DFT results

crystal & system & method & remark & +1/0 CTL referenced to the VBM of amorphous InGaZnO4 [eV] \\
\hline
oxygen vacancy near the a-SiO2/a-InGaZnO4 interface & d_int = 2.2 Å (in a-InGaZnO4, from interface #2) & TASK & one site in one model; a metastable level in HSE06; the same calculation in HSE06 missed its lab check & 1.37 \\